According to HSE06 ΔSCF on r2SCAN+rVV10 geometries, a C atom (bonded to 3 H and C; one of 2 alike) of intact adsorbed iPrOH on hydroxylated monoclinic HfO2(-111), with 2.3 terminal OH and 2.3 bridging OH per nm² (coverage 0.76 per nm²) (remark: not checked against measurements) has a C 1s core-level shift (CLS) relative to C bonded to 3 H and C in gas-phase iPrOH, averaged over 2 such atoms of -0.43 eV.